Simulation summary

NaPSe2 (R-3m) by LDA → volume 20.5 A^3/atom
Be₂C₃ (Pnnm), +1.2% uniaxial strain along [010] by HSE06 → calculated energy band gap 1.76 eV
Be3HgS3Se (P3m1) by B3LYP → calculated smallest direct gap 2.374 eV
Ga₃Ru (P4₂/mnm) by r2SCAN (remark: without LO-TO splitting) → highest Γ-point phonon frequency 315 cm^-1
Ir2CuZn (P4mm), +1.5% uniaxial strain along [100] by r2SCAN+rVV10 → calculated energy band gap 0.00 eV
β-zirconium nitride bromide by rVV10 → lowest zone-center optical phonon frequency (negative if imaginary) 81.06 cm^-1
Ca2La2Ag2SeS5 (Cm) by PBEsol → bulk modulus B0 54 GPa
CaOs2Al3 (P4/mmm) by r2SCAN+rVV10 (remark: doubtful: it includes the strain energy of another functional's geometry) → formation enthalpy -0.34 eV per atom